Computed values

* cubic CrAu3 [Pm-3m]: HSE DOS near EF (about ±0.2 eV) 0.240 states/eV per atom, spin polarization ratio near the Fermi energy -32.42 %, largest single-site spin moment (m_max) 4.002 Bohr magnetons
* fluorite-type PtIn2: r2SCAN-L DOS near EF (about ±0.2 eV) 0.388 states/eV per atom, average electron speed at the Fermi level 11.23 10⁵ m/s
* tetragonal Hf4CoAg [P4/mmm]: WC DOS near EF (about ±0.2 eV) 0.616 states/eV per atom, spin polarization ratio near the Fermi energy -3.38 %, largest single-site spin moment (m_max) 0.697 Bohr magnetons
* rhombohedral Pd4Ag [R-3m]: PBEsol+SOC DOS near EF (about ±0.2 eV) 1.589 states/eV per atom
* hexagonal LaIrZn [P-6m2], +0.8% uniaxial strain along [1-100]: HSEsol DOS near EF (about ±0.2 eV) 0.394 states/eV per atom, average electron speed at the Fermi level 4.987 10⁵ m/s, energy difference ΔE with respect to the unstrained lattice -0.045 meV atom⁻¹, uniaxial stress σ (positive in tension) -0.231 GPa
* Ru2Al7 [P-31m]: AM05 (remark: doubtful) DOS near EF (about ±0.2 eV) 0.555 states/eV per atom
* SrCdZn2In [Imm2]: WC DOS near EF (about ±0.2 eV) 0.471 states/eV per atom
* MgCu2Ga [P4/mmm]: r²SCAN DOS near EF (about ±0.2 eV) 0.242 states/eV per atom, average electron speed at the Fermi level 11.28 10⁵ m/s